Calculated properties

Formula; Symmetry; Functional; Result
M'-type TaDyO4; -; DFT-r2SCAN; largest spin moment on one atom 4.919 μB
tetragonal PbGaPt6; P4/mmm; r²SCAN+rVV10; density of states within about 0.2 eV of the Fermi level 0.479 states/eV per atom
WVS2Se2; P3m1; PBE+D3(BJ); "density of states within about 0.2 eV of the Fermi level 0.283 states/eV per atom; spin polarisation near the Fermi level -37.96 %; largest spin moment on one atom 0.719 μB"
LaInV2O8; I-4m2; DFT-r2SCAN; mean electron effective mass 1.87 electron masses